## tetragonal intermetallic MgSc4Ag5 (space group No. 123), neutral V_Ag center (site 2 of 3), 40-atom host supercell, chemical potentials taken from the elemental phases
SOGGA11 results
remark: doubtful: it includes the strain energy of another functional's geometry
formation energy E_f: 0.80 eV

## SrMg6Al2 (space group P4/mmm), neutral Mg vacancy (site 2 of 3), 72-atom cell, from the pure elements
AM05 results
remark: doubtful: it includes the strain energy of another functional's geometry
formation energy E_f: 1.12 eV

## MgLaZnIn2 (space group I-4m2), neutral In vacancy, 25-atom cell, from the pure elements
PET-OMat-S (machine-learned potential) results
formation energy E_f: 0.39 eV

## Pd6Ag2B (space group Fm-3m), neutral B vacancy, 36-atom cell, from the pure elements
HSE06 results
remark: doubtful: it includes the strain energy of another functional's geometry
formation energy E_f: 2.08 eV

## hexagonal tin cobalt germanide SnCo3Ge2 (space group No. 191), neutral Co_Sn center, 36-atom host supercell, chemical potentials taken from the elemental phases
AM05 results
remark: doubtful: it includes the strain energy of another functional's geometry
formation energy E_f: 2.40 eV

## InSb5Te9 (space group P1), neutral Te vacancy (site 3 of 9), 30-atom cell, from the pure elements
PET-OMat-S+D3(BJ) (machine-learned potential) results
formation energy E_f: 1.62 eV

## Zr5Ru (space group P4/mmm), neutral Zr vacancy (site 1 of 3), 24-atom cell, Zr-rich
PBEsol results
formation energy E_f: 2.26 eV

## tetragonal strontium palladium rhodium germanide SrPdRhGe2 (space group No. 129), neutral V_Rh center, 30-atom host supercell, chemical potentials taken from the elemental phases
r2SCAN+D3(BJ)-ATM results
formation energy E_f: 2.25 eV

## tetragonal intermetallic Pd15CuIn4 (space group No. 123), neutral V_In center (site 2 of 2), 40-atom host supercell, chemical potentials taken from the elemental phases
SG4 results
remark: doubtful: it includes the strain energy of another functional's geometry
formation energy E_f: 3.91 eV

## trigonal indium gallium aluminum nitride InGaAl2N4 (space group No. 156), neutral V_In center (site 2 of 2), 48-atom host supercell, chemical potentials taken from the elemental phases
LDA results
remark: doubtful: it includes the strain energy of another functional's geometry
formation energy E_f: 6.19 eV

## SiSbSe3, neutral Se_Si center in a sheet, 30-atom host supercell, chemical potentials taken from the elemental phases
PET-OMAD-S (machine-learned potential) results
formation energy E_f: 1.82 eV

## orthorhombic titanium molybdenum silicide Ti4MoSi3 (space group No. 65), neutral O_i center, 32-atom host supercell, chemical potentials taken from the elemental phases
r2SCAN results
formation energy E_f: -3.55 eV